Simulation summary

orthorhombic Rh2 Ti1(1 0 0) slab in Pnma, 10.5 Å thick layer
functional: DFT-r2SCAN
electronic density of states near the Fermi level (within about 0.2 eV): 0.713 states/eV per atom

cubic Al1 Ti2 W1(1 1 0) slab in Fm-3m, 11.1 Å thick layer
functional: PET-OMAD-S (machine-learned potential)
γ_surf: 2.19 J m-2

orthorhombic Al1 Nb2 Ru6 Ti3 in Pmm2, neutral Nb monovacancy (site 1 of 2), 24-atom supercell, referenced to the pure elements
functional: DFT-r2SCAN
ΔEf: 2.67 eV

tI32-BaGe3
functional: r2SCAN+SOC
electronic density of states near the Fermi level (within about 0.4 eV): 0.378 states/eV per atom

Sr2Ni4Ga3Sn in C222, Zn substituting for Ni (site 2 of 3), 1 in 12
functional: BLYP
remark: doubtful: it includes the strain energy of another functional's geometry
substitutional energy: 0.33 eV

hexagonal Si1 Zr2 in P-62m
functional: DFT-r2SCAN
formation energy: -0.78 eV atom⁻¹
experiment: Si1 Zr2 (tetragonal, I4/mcm): formation enthalpy -208.5 kJ/mol

hexagonal Au2 Nb1(10-10) slab in P6/mmm, 4.0 Å thick layer
functional: HSEsol+SOC
remark: doubtful: it includes the strain energy of another functional's geometry
γ_surf: 2.22 J m-2

monoclinic Ge4 S3 Se5 Sn4 in Pm, Cl dopant on a Se site (site 4 of 5), site fraction 1/10
functional: DFT-HSE06
calculated max. energy gap near EF: 1.112 eV
calculated HOMO-LUMO energy gap ΔEHL: 0.000 eV

tetragonal Pt2 Sr1 Zr2 in I4/mmm, neutral Pt monovacancy, calculated in a cell of 25 atoms
functional: DFT-HSE06
electronic density of states near the Fermi level (within about 0.4 eV): 0.546 states/eV per atom

Sc2Au3Ag in P4mm, (110) surface, 9.9 Å film
functional: DFT-r2SCAN
electronic density of states near the Fermi level (within about 0.2 eV): 0.540 states/eV per atom

hexagonal Al1 C2 Nb2 W1 in P63mc, In dopant on an Al site, site fraction 1/8
functional: DFT-PBEsol
electronic density of states near the Fermi level (within about 0.4 eV): 0.393 states/eV per atom

tetragonal Br1 Sb1 Sr2 in I41/amd
functional: DFT-HSE06
lattice constant a: 6.550 Å
c: 13.74 Å
density ρ: 4.248 g/cm³
average nearest-neighbor distance: 3.250 Å
smallest interatomic separation: 3.239 Å

Sc3Co2Pd in P4/mmm
functional: DFT-r2SCAN
electronic density of states near the Fermi level (within about 0.4 eV): 0.383 states/eV per atom
spin polarisation of the electronic states near the Fermi level: 40.23 %
maximum spin magnetic moment on a single atom: 1.251 μB

rhombohedral Ce1 Cs1 S2 in R-3m
functional: DFT-r2SCAN
maximum spin magnetic moment on a single atom: 0.980 μB

Cs2Li2CdHgSe4 in C222
functional: DFT-PBEsol
remark: doubtful
ε(0): 12.0

Cd2CuP2O8 in P-1, (001) surface, 19.5 Å film
functional: DFT-HSE06
average nearest-neighbor distance: 1.669 Å
slab thickness between the outermost nuclei: 17.61 Å
smallest interatomic separation: 1.520 Å

tetragonal Nb7 Ru1(1 0 0) slab in I4/mmm, 11.4 Å thick layer
functional: DFT-r2SCAN
γ_surf: 2.40 J m-2

rock-salt GaN in Fm-3m
functional: DFT-HSE06
calculated band gap Eg: 1.87 eV
experiment: GaN (2H, P63mc): band gap 3.39 eV (direct)

rhombohedral Au1 Li2 Sn3 Sr3 in R32
functional: r2SCAN+SOC
electronic density of states near the Fermi level (within about 0.4 eV): 0.293 states/eV per atom

orthorhombic Nb1 Ti5(1 1 0) slab in Amm2, 7.8 Å thick layer
functional: DFT-PBEsol
γ_surf: 2.14 J m-2

triclinic Al2 Ca1 In2 Se3 Sr1 Te5 in P1
functional: DFT-HSE06
ΔH_mix relative to SrCaIn2Al2Te8 (P422) and SrCaIn2Al2Se8 (P422): 16.20 meV atom⁻¹

monoclinic Co1 Mo5 Nb6 in C2/m, neutral Mo monovacancy (site 2 of 3), 24-atom supercell, referenced to the pure elements
functional: DFT-r2SCAN
ΔEf: 2.97 eV

double perovskite Sc2MnNiO6(0 1 0) slab, 10.7 Å thick layer
functional: DFT-PBEsol
remark: not the ground state
maximum spin magnetic moment on a single atom: 2.555 μB

RhPt8Pd2 in C2/m, (001) surface, 17.8 Å film
functional: optPBE-vdW
work function φ: 5.27 eV